First-principles data

the study of doping limits (r2SCAN, against HSE06's band edges) run on Ti3Ac2O9 (I4/mcm) finished: n-type doping limit below the conduction-band bottom = -0.37 eV
the study of doping limits (r2SCAN+rVV10, against HSE06's band edges) run on SnGa4Sb2Se (I-42m) finished: n-type doping limit below the conduction-band bottom = 0.41 eV, p-type doping limit above the valence-band top = 0.15 eV
the study of doping limits (r2SCAN+rVV10, against HSE06's band edges) run on SbSe2 (C2/m) finished: n-type doping limit below the conduction-band bottom = 0.51 eV, p-type doping limit above the valence-band top = -0.38 eV
the study of doping limits (r2SCAN+rVV10, against HSE06's band edges) run on hexagonal GaS finished: n-type doping limit below the conduction-band bottom = -0.31 eV, p-type doping limit above the valence-band top = -0.45 eV
the study of doping limits (r2SCAN, against HSE06's band edges) run on CuLi4NaSb2 (R3m) finished: n-type doping limit below the conduction-band bottom = 1.46 eV
the study of doping limits (r2SCAN+rVV10, against HSE06's band edges) run on NbW2S5Cl (R3m) finished: n-type doping limit below the conduction-band bottom = 0.87 eV
the study of doping limits (r2SCAN+rVV10, against HSE06's band edges) run on Ga4GeSb2Te (I-42m) finished: n-type doping limit below the conduction-band bottom = 0.57 eV, p-type doping limit above the valence-band top = -0.05 eV, lower doping limit = -0.05 eV
the study of doping limits (r2SCAN, against HSE06's band edges) run on α-Zn2BaAs2 (Pnma) finished: n-type doping limit below the conduction-band bottom = 0.00 eV, p-type doping limit above the valence-band top = -0.90 eV